Formula  System  Theory  Remark  Saddle-point energy measured from the neutral passivated site and a gas-phase HCl molecule at infinite separation [eV]  EFS relative to isolated neutral passivated site + HCl(g) [eV]  Reaction energy from isolated reactants to isolated products [eV]
germanium dangling bond with two Si back-bonds and one Ge back-bond near the SiO₂/Si₀.₅Ge₀.₅(001) interface, Si₀.₅Ge₀.₅ relaxed  0.5 Å into the Si0.5Ge0.5 from interface 2, total charge 0, reaction: Ge-H + HCl → Ge-Cl + H2  RPBE  one path at one site in one model; not checked against measurements  2.34  1.27  0.28